| formula | space group | case | functional | remark | calculated band gap Eg in the photovoltaic cell [eV] | observed |
|---|---|---|---|---|---|---|
| ordered Mg0.25Zn0.75Se | I-42m | - | HSE06, with r2SCAN's spin-orbit correction | - | 2.56 | - |
| SnIn2MgP4 | I-42m | light: sun, lifetime: 1, gap: HSE06, bands: semilocal | HSE06, with r2SCAN's spin-orbit correction | - | 1.79 | - |
| Hg2MgSe3 | Imm2 | - | HSE06, with r2SCAN's spin-orbit correction | - | 0.89 | - |
| ordered ZnSe0.5S0.5 | Pca2_1 | light: 405, lifetime: 1, gap: HSE06, bands: semilocal, shift: -0.2 | HSE06, with r2SCAN's spin-orbit correction and a shift set by hand | with an input set by hand | 2.67 | - |
| ZnGa2SnN4 | Pc | - | HSE06, with r2SCAN's spin-orbit correction | - | 2.14 | - |
| AlLiGe2As4 | I-4 | light: sun, lifetime: 1, gap: HSE06, bands: semilocal | HSE06, with r2SCAN's spin-orbit correction | - | 1.24 | - |
| SnAl2ZnAs4 | I-42m | light: sun, lifetime: 1, gap: HSE06, bands: semilocal | HSE06, with r2SCAN's spin-orbit correction | - | 1.52 | - |
| InSbSe | Pm | - | HSE06, with r2SCAN's spin-orbit correction | - | 1.31 | - |
| Mg10Bi2Te7 | C2 | light: 520, lifetime: 1, gap: HSE06, bands: semilocal, shift: -0.2 | HSE06, with r2SCAN's spin-orbit correction and a shift set by hand | with an input set by hand | 1.71 | - |
| Al2GeTe | I-42d | - | HSE06, with r2SCAN's spin-orbit correction | - | 1.47 | - |
| ordered Ga0.8Al0.2As | I-4 | - | HSE06, with r2SCAN's spin-orbit correction | - | 1.56 | Ga0.8Al0.2As (alloy, F-43m): band gap 1.76 eV (film, low temperature, -400 mV bias, photocurrent onset) |
| chalcopyrite cadmium silicon diarsenide | I-42d | light: lamp, lifetime: 1, gap: G0W0, bands: semilocal | G0W0 from r2SCAN, with r2SCAN's spin-orbit correction | - | 1.44 | band gap 1.55 eV (chalcopyrite, at Γ) |